| Crystal | Case | Functional | Remark | E(+2/+1) − E_v, orthorhombic HfO2 [eV] | E(+1/0) − E_v, orthorhombic HfO2 [eV] |
|---|---|---|---|---|---|
| interface-adjacent O vacancy for o-HfO2(100) on a-SiO2 | distance to interface 2 = 5.9 Å, in a-SiO2, Si coordination number 2 | HISS | one site in one model; a metastable level in HSE06; the same calculation in HSE06 missed its lab check | 2.97 | 1.32 |